DFT results

formula	case	theory	remark	optical dielectric constant along the a axis	high-frequency dielectric constant along b	optical permittivity ε_∞ along c
anatase TiO2:Ba,H (1 Ba replacing Ti, 2 interstitial H, 16-formula-unit cell)	lowest arrangement found, stress-free, space group C2, the ideal anatase cell's axes a ≤ b	DFT-PBEsol	the same calculation in PBEsol on the r2SCAN+rVV10 structure missed its lab check	6.31	6.31	5.85